First-principles data

Within DFT (r2SCAN), a dangling bond on Si back-bonded to one Ge, one O and one Si near the interface between SiO₂ and Si₀.₅Ge₀.₅(001) strained to the Si lattice (0.7 Å into the Si0.5Ge0.5 from interface 2, total charge +1, reaction: among the atoms of Si-H + H in a bond of the channel, a step that breaks Si-H and Si-H and forms Si-Si and H-H) (remark: one path at one site in one model; a more direct path may be much lower; the same calculation in HSE06 missed its lab check) is found to have a transition-state energy relative to an isolated neutral dangling bond, gas-phase H₂ and a hole at the valence-band maximum of Si₀.₅Ge₀.₅ of 1.15 eV. •Si≡(Ge,O,Si) dangling bond near the interface of the HfO₂/SiO₂/Si₀.₅Ge₀.₅(001) stack with the Si₀.₅Ge₀.₅ strained to Si (0.4 Å into the Si0.5Ge0.5 from interface 4, the lower (001) face of Si0.5Ge0.5 against SiO2, total charge +1, reaction: Si-H + H on an anion → bare Si + H2) was studied in HISS (remark: one path at one site in one model; the same calculation in HSE06 missed its lab check), where its transition-state energy relative to an isolated neutral dangling bond, gas-phase H₂ and a hole at the valence-band maximum of Si₀.₅Ge₀.₅ equals 0.70 eV and its product-state energy referenced to the neutral dangling bond alone, gaseous H₂ and a hole at the valence band edge of Si₀.₅Ge₀.₅ equals -0.08 eV.